First-principles data

Compound  System  Functional  Remark  Result
diffusion of sulfur atoms along the Σ9 coincidence-site-lattice symmetric tilt boundary (221)[1-10] in fcc iridium  -  DFT-r2SCAN  this method missed its lab check  activation energy for diffusion along [1-10] (including any defect formation energy) 0.95 eV; activation energy for diffusion along [11-4] (including any defect formation energy) 2.61 eV; minimum activation energy over directions, referenced to bulk diffusion -1.76 eV; segregation-corrected activation energy difference, Qgb + E_seg − Q_bulk (easiest direction) -3.32 eV
interphase-boundary diffusion of N along the coincidence-matched Cu(111)/Ru(0001) interface  near-coincidence match 13:12, rotated through 16.1°, Ru layer strained in plane by -2.7% and -2.7%  DFT-PBEsol  the same calculation in r2SCAN missed its lab check; an idealized interface; metastable, as the host can rebuild around the defect  activation energy for diffusion along [-101] (including any defect formation energy) 1.24 eV; activation energy for diffusion along [1-21] (including any defect formation energy) 1.24 eV; minimum activation energy over directions, referenced to bulk diffusion 0.16 eV; segregation-corrected activation energy difference, Qgb + E_seg − Q_bulk (easiest direction) -1.60 eV
gallium diffusion along the (10-12)[1-210] symmetric tilt grain boundary in hexagonal close-packed ruthenium  -  DFT-PBEsol  the same calculation in r2SCAN missed its lab check  activation energy for diffusion along [1-210] (including any defect formation energy) 3.70 eV; activation energy for diffusion along [10-1-1] (including any defect formation energy) 4.13 eV
Cu diffusing along the Σ11 (113)[1-10] STGB of fcc Al  -  DFT-PBEsol  the same calculation in r2SCAN missed its lab check  activation energy for diffusion along [1-10] (including any defect formation energy) 1.05 eV; activation energy for diffusion along [33-2] (including any defect formation energy) 1.30 eV; minimum activation energy over directions, referenced to bulk diffusion -0.29 eV; segregation-corrected activation energy difference, Qgb + E_seg − Q_bulk (easiest direction) -0.35 eV